According to DFT-r2SCAN, monoclinic Ca8RhAu2 (space group C2/m, no. 12) has an imaginary part of the interband dielectric function at 3 eV of 3.4 and an imaginary part of the interband dielectric function at 5 eV of 3.3.
According to DFT-r2SCAN, orthorhombic Sr4MnN4 (space group Pnma, no. 62) has a B/G of 1.81, a compressional wave velocity of 4.69 km s⁻¹, a transverse sound velocity of 2.64 km s⁻¹, an average sound velocity of 2.94 km s⁻¹, a Debye temp. of 326 K and a κph,min of 0.77 W/m-K.
At the DFT-r2SCAN level, rhombohedral Ba6Sr (space group R-3m, no. 166) shows a volume dependence of the magnetic moment, ∂ln m/∂ln V of 0.35 and a K of 8.9 GPa.
At the r2SCAN+U+rVV10 level, KCuRhBr6 (space group C2) shows a depth of the other spin channel's band edge below the valence band maximum of 0.05 eV and a CBM offset between the two spin channels of 1.24 eV.